GaAlSb2 in Cm, neutral Al-on-Ga antisite (Al(Ga)) (site 1 of 3), supercell of 36 atoms by DFT-LDA -> mean radial shift ⟨Δr⟩ of the defect's first neighbours (negative if inward) 0.019 Å, max. displacement of host atoms 0.023 Å
open-framework Si (Si24), (001) face, 19.0 Å layer with hydrogen surface passivation by HSE06 hybrid DFT -> valence band maximum below the vacuum level 4.72 eV
Ti6CN5 in P2/m, vanadium-on-Ti substitution (site 1 of 4), 16.7% V doping by DFT-LDA -> DOS near EF (about ±0.4 eV) 0.433 states/eV per atom
ilmenite-type MgSiO3(0001), t_film = 18.3 Å by r2SCAN meta-GGA -> valence band maximum below the vacuum level 5.20 eV